Simulation summary

| Crystal | Symmetry | System | Theory | Remark | Result |
|---|---|---|---|---|---|
| MoReS4 | C2/m | two-dimensional structure, 1 layer | PBE+D3(BJ) | - | mean distance to the nearest neighbour 2.391 Å; height between the outermost atoms 3.303 Å; lattice constant a 3.102 Å; lattice constant b 5.493 Å |
| YSc3InN5 | R3m | O substitutional on N (site 4 of 5), 1 in 15 | DFT (r2SCAN) | - | substitution energy -2.89 eV |
| MgCdTe2 | P-4m2 | S substituting for Te, 1 in 16 | DFT (PBE) | - | lattice constant a 4.613 Å; lattice constant c 6.488 Å; mean distance from the doped site to its 4 nearest neighbours 2.573 Å; change in volume per atom -2.259 % |
| WTi3C4 | R-3m | - | DFT-LDA | - | density of states within about 0.4 eV of the Fermi level 0.288 states/eV per atom |
| (11-20)-oriented TaPbSe2 surface | P-6m2 | 3.5 Å film | PET-OMAD-S (machine-learned potential) | - | surface energy 0.91 J/m² |
| As2SSe2 | Cm | two-dimensional structure, 2 layers | HSE06@PBE | doubtful | ionization potential 5.45 eV |
| BaTaSbO6 | P312 | - | DFT (PBEsol) | - | volume 15.7 Å³ per atom |
| CuFeTi2O6 | R3 | neutral Cu monovacancy, 40-atom cell | DFT (r2SCAN) | - | net spin moment of the cell 21 μB; largest spin moment on one atom 3.847 μB |